[DD-RSH-CAM] ordered Ge0.25Si0.75 [P-4m2], chromium interstitial (Cr_i), ordered phase of the alloy: shortest Cr–Si bond length, q = +1 = 2.50 Å, shortest Cr–Si bond length, q = 0 = 2.50 Å